Simulation summary

When an H atom (neighbours Ga at 1.60 Å (which has 3 O), In at 2.10 Å (4 O); nearest O at 2.60 and 2.60 Å) at an O vacancy holding one H (charge -1; as H on metal; the missing O was bonded to 2 In and 1 Ga; nearest metals In at 2.0 Å, In at 2.1 Å, Ga at 2.1 Å, Zn at 2.7 Å and Zn at 3.2 Å) in a-InGaZnO (In:Ga:Zn = 2:1:1) is calculated with LAK on r2SCAN geometries (remark: such values missed their lab check, which had only other elements; a learned potential made the glass; it may ionize in a larger cell; metals trap two of the electrons, and in HSE06 such forms are almost never as stable as charge +1), the C_Q (e²qQ/h) of ²H is 0.084 MHz and the asymmetry ηQ of the quadrupole coupling tensor is 0.11. We ran r²SCAN on an H atom (neighbours Zn at 1.61 Å (which has 3 O), Zn at 1.67 Å (3 O); nearest O at 2.67 and 2.82 Å) at an O vacancy holding two H (charge 0; as two H on metals; the missing O was bonded to 2 Ga and 1 Zn; nearest metals Ga at 1.7 Å, Ga at 2.9 Å, Ga at 3.1 Å, Zn at 3.6 Å and Ga at 3.7 Å) in amorphous Ga-Zn oxide (Ga:Zn = 1:1) (remark: such values missed their lab check, which had only other elements; a learned potential made the glass; includes a lasting rearrangement of the glass; the sign means little, as η is near 1) and found that its C_Q (e²qQ/h) of ²H is -0.049 MHz and its asymmetry ηQ of the quadrupole coupling tensor is 0.97. When an H atom (of a hydroxyl; nearest O at 0.984 and 1.82 Å; its O has Zn at 1.96 Å (which has 4 O), Zn at 2.06 Å (4 O), In at 2.22 Å (6 O)) at interstitial H (charge +1; as a hydroxyl; nearest metals Zn at 2.4 Å, Zn at 2.4 Å, In at 2.7 Å, In at 2.9 Å and Ga at 3.0 Å) in a-InGaZnO (In:Ga:Zn = 3:1:1) is calculated with r²SCAN (remark: such values missed their lab check, which had only other elements; a learned potential made the glass), the C_Q (e²qQ/h) of ²H is 0.235 MHz and the asymmetry ηQ of the quadrupole coupling tensor is 0.06. When an H atom (of a hydroxyl; nearest O at 0.971 and 2.38 Å; its O has Ga at 1.87 Å (which has 4 O), Ga at 2.03 Å (5 O)) at interstitial H (charge -1; as a hydroxyl; nearest metals Ga at 2.4 Å, Ga at 2.6 Å, Ga at 2.8 Å, Ga at 2.9 Å and Ga at 3.1 Å) in amorphous Ga-Zn-O with Ga:Zn = 2:1 is calculated with r²SCAN (remark: such values missed their lab check, which had only other elements; a learned potential made the glass; metals trap two of the electrons), the C_Q (e²qQ/h) of ²H is 0.280 MHz and the asymmetry ηQ of the quadrupole coupling tensor is 0.06. We ran r²SCAN on an H atom (neighbours Zn at 1.69 Å (which has 3 O), Zn at 1.72 Å (3 O); nearest O at 2.87 and 2.95 Å) at an O vacancy holding one H (charge +1; as H on metal; the missing O was bonded to 1 In and 3 Zn; nearest metals Zn at 2.0 Å, Zn at 2.2 Å, In at 2.6 Å, Zn at 2.7 Å and Zn at 3.2 Å) in amorphous In-Zn-O with In:Zn = 1:5 (remark: such values missed their lab check, which had only other elements; a learned potential made the glass) and found that its C_Q (e²qQ/h) of ²H is 0.049 MHz and its asymmetry ηQ of the quadrupole coupling tensor is 0.59. We ran r²SCAN on an H atom (neighbours In at 1.79 Å (which has 4 O), In at 2.01 Å (4 O); nearest O at 2.52 and 2.67 Å) at an O vacancy holding two H (charge +2; as one H on metal and a hydroxyl; the missing O was bonded to 3 In and 1 Ga; nearest metals In at 2.0 Å, In at 2.2 Å, Ga at 2.4 Å, In at 2.8 Å and In at 3.8 Å) in amorphous In-Ga-O with In:Ga = 1:1 (remark: such values missed their lab check, which had only other elements; a learned potential made the glass) and found that its C_Q (e²qQ/h) of ²H is 0.067 MHz and its asymmetry ηQ of the quadrupole coupling tensor is 0.14. We ran LAK on r2SCAN geometries on an H atom (neighbours Ga at 1.72 Å (which has 4 O), In at 2.11 Å (5 O); nearest O at 2.43 and 2.49 Å) at interstitial H (charge -1; as H on metal; nearest metals Ga at 1.7 Å, In at 2.1 Å, Ga at 2.5 Å, Ga at 3.1 Å and Ga at 3.4 Å) in amorphous In-Ga-O with In:Ga = 1:2 (remark: such values missed their lab check, which had only other elements; a learned potential made the glass; usually not the lowest form at this charge) and found that its C_Q (e²qQ/h) of ²H is 0.036 MHz and its asymmetry ηQ of the quadrupole coupling tensor is 0.76. When an H atom (neighbours Zn at 1.67 Å (which has 3 O), In at 1.96 Å (5 O); nearest O at 2.42 and 2.65 Å) at an O vacancy holding one H (charge -1; as H on metal; the missing O was bonded to 1 In and 2 Zn; nearest metals Zn at 1.8 Å, In at 1.9 Å, Zn at 1.9 Å, In at 3.1 Å and Ga at 3.5 Å) in a-InGaZnO (In:Ga:Zn = 3:1:2) is calculated with LAK on r2SCAN geometries (remark: such values missed their lab check, which had only other elements; a learned potential made the glass; it may ionize in a larger cell; metals trap two of the electrons, and in HSE06 such forms are almost never as stable as charge +1; the sign means little, as η is near 1), the C_Q (e²qQ/h) of ²H is 0.040 MHz and the asymmetry ηQ of the quadrupole coupling tensor is 0.91. When an H atom (neighbours Zn at 1.61 Å (which has 3 O), Ga at 1.72 Å (4 O); nearest O at 2.29 and 2.53 Å) at an O vacancy holding one H (charge -1; as H on metal; the missing O was bonded to 1 In, 1 Ga and 2 Zn; nearest metals In at 1.6 Å, Ga at 1.6 Å, Zn at 2.5 Å, Ga at 2.9 Å and Zn at 2.9 Å) in amorphous In-Ga-Zn oxide (In:Ga:Zn = 1:1:2) is calculated with LAK on r2SCAN geometries (remark: such values missed their lab check, which had only other elements; a learned potential made the glass; metals trap two of the electrons, and in HSE06 such forms are almost never as stable as charge +1), the C_Q (e²qQ/h) of ²H is 0.068 MHz and the asymmetry ηQ of the quadrupole coupling tensor is 0.63. We ran HSE06 on r2SCAN geometries on an H atom (of a hydroxyl; nearest O at 0.969 and 2.30 Å; its O has In at 2.03 Å (which has 4 O), In at 2.17 Å (6 O)) at interstitial H (charge +1; as a hydroxyl; nearest metals In at 2.4 Å, In at 2.4 Å, In at 3.0 Å, Ga at 3.1 Å and Ga at 3.1 Å) in amorphous In-Ga-O with In:Ga = 2:1 (remark: such values missed their lab check, which had only other elements; a learned potential made the glass) and found that its C_Q (e²qQ/h) of ²H is 0.288 MHz and its asymmetry ηQ of the quadrupole coupling tensor is 0.10. We ran LAK on r2SCAN geometries on an H atom (neighbours In at 1.80 Å (which has 4 O), In at 2.12 Å (5 O); nearest O at 2.48 and 2.56 Å) at an O vacancy holding one H (charge +1; as H on metal; the missing O was bonded to 3 In and 1 Zn; nearest metals In at 2.3 Å, In at 2.4 Å, In at 2.4 Å, Zn at 2.7 Å and In at 2.9 Å) in amorphous In-Zn-O with In:Zn = 2:1 (remark: such values missed their lab check, which had only other elements; a learned potential made the glass; the structure isn't a minimum in HSE06; includes a lasting rearrangement of the glass) and found that its C_Q (e²qQ/h) of ²H is 0.045 MHz and its asymmetry ηQ of the quadrupole coupling tensor is 0.62. We ran HSE06 on r2SCAN geometries on an H atom (neighbours Zn at 1.65 Å (which has 3 O), Zn at 1.68 Å (3 O); nearest O at 2.76 and 2.85 Å) at an O vacancy holding one H (charge +1; as H on metal; the missing O was bonded to 1 In, 1 Ga and 2 Zn; nearest metals Zn at 1.9 Å, Zn at 2.0 Å, Ga at 2.4 Å, In at 2.4 Å and Zn at 2.9 Å) in a-InGaZnO (In:Ga:Zn = 1:3:6) (remark: such values missed their lab check, which had only other elements; a learned potential made the glass) and found that its C_Q (e²qQ/h) of ²H is 0.090 MHz and its asymmetry ηQ of the quadrupole coupling tensor is 0.08. We ran r²SCAN on an H atom (neighbours Zn at 1.65 Å (which has 4 O), Zn at 1.68 Å (3 O); nearest O at 2.53 and 2.75 Å) at an O vacancy with one H 3.7 Å away (charge -1; as H on metal; the missing O was bonded to 4 Zn; the metals nearest to the vacant site are Zn at 1.3 Å, Zn at 1.7 Å, Zn at 1.7 Å, Zn at 2.8 Å and In at 3.3 Å) in amorphous In-Zn oxide (In:Zn = 1:3) (remark: such values missed their lab check, which had only other elements; a learned potential made the glass; it may ionize in a larger cell; metals trap two of the electrons, and in HSE06 such forms are almost never as stable as charge +1; includes a lasting rearrangement of the glass) and found that its C_Q (e²qQ/h) of ²H is 0.064 MHz and its asymmetry ηQ of the quadrupole coupling tensor is 0.43. We ran LAK on r2SCAN geometries on an H atom (neighbours Ga at 1.60 Å (which has 4 O), In at 2.08 Å (5 O); nearest O at 2.51 and 2.54 Å) at interstitial H (charge -1; as H on metal; nearest metals Ga at 1.6 Å, In at 2.1 Å, Zn at 2.9 Å, Zn at 3.4 Å and Zn at 3.4 Å) in a-InGaZnO (In:Ga:Zn = 1:2:1) (remark: such values missed their lab check, which had only other elements; a learned potential made the glass; usually not the lowest form at this charge; includes a lasting rearrangement of the glass) and found that its C_Q (e²qQ/h) of ²H is 0.093 MHz and its asymmetry ηQ of the quadrupole coupling tensor is 0.07. We ran LAK on r2SCAN geometries on an H atom (of a hydroxyl; nearest O at 1.008 and 1.58 Å; its O has Zn at 1.96 Å (which has 4 O), Zn at 1.99 Å (4 O), In at 2.18 Å (4 O)) at interstitial H (charge +1; as a hydroxyl; nearest metals Zn at 2.4 Å, Zn at 2.4 Å, In at 2.6 Å, Ga at 2.7 Å and In at 2.9 Å) in a-InGaZnO (In:Ga:Zn = 5:1:6) (remark: such values missed their lab check, which had only other elements; a learned potential made the glass) and found that its C_Q (e²qQ/h) of ²H is 0.169 MHz and its asymmetry ηQ of the quadrupole coupling tensor is 0.04. When an H atom (of a hydroxyl; nearest O at 0.989 and 1.73 Å; its O has In at 2.15 Å (which has 5 O), In at 2.17 Å (5 O), In at 2.52 Å (6 O)) at an O vacancy holding two H (charge +2; as one H on metal and a hydroxyl; the missing O was bonded to 4 In; nearest metals In at 2.0 Å, In at 2.3 Å, In at 2.4 Å, In at 2.9 Å and In at 4.0 Å) in In2O3 with an amorphous structure is calculated with r²SCAN (remark: such values missed their lab check, which had only other elements; a learned potential made the glass), the C_Q (e²qQ/h) of ²H is 0.221 MHz and the asymmetry ηQ of the quadrupole coupling tensor is 0.09. We ran r²SCAN on an H atom (neighbours Ga at 1.53 Å (which has 3 O), Zn at 2.17 Å (5 O); nearest O at 2.43 and 2.62 Å) at interstitial H (charge -1; as H on metal; nearest metals Ga at 1.5 Å, Zn at 2.2 Å, Ga at 2.7 Å, Ga at 3.0 Å and Ga at 3.3 Å) in amorphous Ga-Zn-O with Ga:Zn = 5:1 (remark: such values missed their lab check, which had only other elements; a learned potential made the glass; usually not the lowest form at this charge; includes a lasting rearrangement of the glass) and found that its C_Q (e²qQ/h) of ²H is 0.086 MHz and its asymmetry ηQ of the quadrupole coupling tensor is 0.10.